formula & space group & functional & result \\
\hline
Ba$_2$Cu$_2$IrO$_6$ & #12 & r²SCAN+U & calculated energy gap 0.22 eV \\
K$_6$NiCl$_8$ & #225 & HSE06 & largest absolute integrated magnetization in any Ni atomic sphere 1.72 μ_B \\
NiAu$_6$Zn$_3$ & #11 & r2SCAN & ΔH$_f$ -0.12 eV per atom \\
SrAu$_4$Sn & #12 & r2SCAN & worst-axis resistivity scaling figure of merit ρ$_0$ × λ 22.2 ×10⁻¹⁶ Ω m² \\
Ca$_6$In$_5$Al & #65 & r2SCAN & reflectance at 450 nm 60 %; reflectance at 550 nm 56 %; reflectance at 633 nm 67 %; reflectance at 650 nm 67 % \\
ScAlSe3 & Ama2 & r²SCAN+rVV10 & density-of-states mass m$_d$* for holes 0.95 mₑ; effective density of states in the valence band at 300 K 2.3e+19 per cm³; valence-band separation E$_{v1}$ − E$_{v2}$ 0.13 eV \\
Co$_5$NiPt$_2$ & #55 & r2SCAN & average QTAIM charge of Co 0.33 e; average QTAIM charge of Ni 0.12 e; average QTAIM charge of Pt -0.90 e \\
CaIrSn & #62 & r2SCAN & G 32.4 GPa; Young's modulus 87.5 GPa; lateral contraction ratio ν 0.35; density ρ 8.94 g cm⁻³; bulk modulus of elasticity 96.2 GPa; universal anisotropy 0.37 \\